Calculated properties

| Compound | System | Method | Remark | Bader charge on Ar [e] | max. atomic displ. (host atoms) [Å] | Deformation energy of the glass [eV] |
|---|---|---|---|---|---|---|
| amorphous GeSe | one Ar atom, at one cell's bottleneck, in a ring of 8 Ge and 5 Se atoms, centred 1.97 Å from the nearest atom of the undisturbed glass, closest contact Ar to Se 2.93 Å, at the transition state | r²SCAN+rVV10 | a learned potential made the glass; the top is approximate, as no saddle converged | -0.05 | 1.10 | 0.97 |